Calculated properties

Crystal; Case; Functional; Remark; Orientationally averaged static electronic polarizability [Å^3]
gaseous HfCl2(NH2)2; name: diamidodichlorohafnium; ωB97M-V without VV10//ωB97X-D3(BJ); not checked against measurements; 12.8